We ran rev-vdW-DF2 on the band of the Si-O stretch of O bonded to Hf and Si (mixed with the Hf-O stretch of O bonded to Hf and Si; one mode per cell) at the reacting site after the step O-SiMe3* + HfCl4 → O-HfCl3* + SiMe3Cl (earlier: SiMe3(NMe2) binds at O-H and loses NMe2 as HNMe2) on α-cristobalite SiO2(101) with 4.9 single silanols per nm² (1.6 nm² cell) (remark: not checked against measurements; the product may have lower forms) and found that its IR intensity per cell with the field normal to the surface is 370 km/mol.